Simulation summary

Na4BaAs2 (No. 166) by r²SCAN -> formation energy from the elements -0.76 eV/atom
Sr2SiF8 (No. 12) by SevenNet-l3i5 (machine-learned potential) -> formation energy from the elements -3.63 eV/atom
KAuO (I4/mmm) by HSE06 -> formation energy from the elements -0.83 eV/atom
KGaAsH (P3m1) by PET-OMAD-S (machine-learned potential) -> formation energy from the elements -0.40 eV/atom
Mg2SiSe4 (No. 121) by r2SCAN+SOC -> formation energy from the elements -1.05 eV/atom
GeSn2Se6 (No. 12) by HSE06+D3(BJ) (remark: doubtful: it includes the strain energy of another functional's geometry) -> formation energy from the elements -0.34 eV/atom
In2Al4Se5S (Cm) by r2SCAN+D3(BJ) -> formation energy from the elements -0.77 eV/atom
Ti3N (No. 182) by PET-OMat-S (machine-learned potential) -> formation energy from the elements -1.01 eV/atom
MgSnBr6 (R-3) by r²SCAN -> formation energy from the elements -1.16 eV/atom
Ag2GeS3 (No. 36) by LDA (remark: doubtful: it includes the strain energy of another functional's geometry) -> formation energy from the elements -0.26 eV/atom; vs expt.: formation enthalpy -198 kJ/mol (298 K, EMF)
La4S2TeSeH4 (No. 12) by PET-OMat-S (machine-learned potential) -> formation energy from the elements -1.50 eV/atom
Ti2ZrVGe2 (No. 115) by r2SCAN+rVV10 (remark: doubtful: it includes the strain energy of another functional's geometry) -> formation energy from the elements -0.54 eV/atom